Computed values

| crystal | symmetry | functional | remark | alloy formation enthalpy from the C2/m parent compounds PtCl3I and PtBr3I [meV/atom] |
|---|---|---|---|---|
| PtBr2ClI | C2/m | LDA | doubtful: it includes the strain energy of another functional's geometry | 5.66 |